DFT results

According to scattering in proportion to the density of states in r2SCAN with spin-orbit coupling, AlLi3P2 [P-4m2] (temperature: 600, doping: 20) has an n-type Seebeck coefficient S (n = 10²⁰ cm⁻³, T = 600 K, scattering rate ∝ DOS) of -153 uV/K and a p-type Seebeck coefficient S (10²⁰ cm⁻³, 600 K, DOS-proportional scattering) of 303 uV/K.